{"formula": "CuAg3Ga2Al2Te8", "sg": "C2, #5", "xc": "DFT-HSE06", "Cu2GaAlTe4–Ag2GaAlTe4 mixing energy (I-42m endmembers as reference) [meV atom⁻¹]": 4.922}